Rb2NaInSb2 (space group Ibam); DFT (PBE); mass per unit volume 4.03 g/cm^3; cohesion energy 2.19 eV per atom